DFT results

At the r2SCAN level, orthorhombic TaW3 intermetallic (Immm) shows a shear modulus of 131 GPa and an elastic modulus (E) of 341 GPa.

According to r²SCAN+rVV10, monoclinic Zn4Al4Sb3AsTe4 (Pm) has a shear modulus of 29 GPa and an elastic modulus (E) of 75 GPa.

According to r2SCAN, rhombohedral V4Mo intermetallic (R-3m) has a shear modulus of 44 GPa and an elastic modulus (E) of 122 GPa.

At the r²SCAN+rVV10 level, tetragonal AgCuZnAlSe4 (I-4) shows a shear modulus of 18 GPa and an elastic modulus (E) of 48 GPa.

At the r2SCAN level, Mg2CdAs2 (I41/acd) shows a shear modulus of 24 GPa and an elastic modulus (E) of 64 GPa.

According to r2SCAN, cubic LiSc2Ag intermetallic (F-43m) has a shear modulus of 24 GPa and an elastic modulus (E) of 62 GPa.

At the r2SCAN level, monoclinic CsHgSbTe3 (P21/m) shows a shear modulus of 10 GPa and an elastic modulus (E) of 23 GPa.

At the r²SCAN+rVV10 level, Bi2O2ICl (P4mm) shows a shear modulus of 26 GPa and an elastic modulus (E) of 66 GPa.